Calculated properties

formula & symmetry & case & theory & remark & result \\
\hline
TiCu3In2 & No. 123 & - & MACE-MPA-0 (machine-learned potential) & - & bulk modulus B_0 82 GPa \\
V6GaSb & Pm-3 & - & optB86b-vdW & - & theoretical bandgap energy 0.0 eV \\
Ti2AlC & No. 166 & biaxially strained by -0.5% in the (11-20) plane & DFT (r2SCAN) & - & frequency of the lowest Γ-point optical mode (negative values denote imaginary frequencies) 184.8 cm⁻¹ \\
LaSi2TaO8 & I-4m2 & - & SG4 & - & hole conductivity effective mass (directional harmonic mean) 1.240 m_e \\
Mo2CSi & No. 194 & - & hybrid DFT (HSE06) & - & volume 13 Å³ per atom \\
AgZn2AlO4 & No. 121 & - & DFT (r2SCAN) & - & volume 12 Å³ per atom \\
rock salt NaBr & - & - & DFT (PBEsol) & - & electron effective mass m* 0.31 m_e \\
ordered CaZnS1.5Se0.5 & No. 6 & - & DFT (PBEsol) & without LO-TO splitting & highest optical phonon frequency at Γ 314 cm⁻¹ \\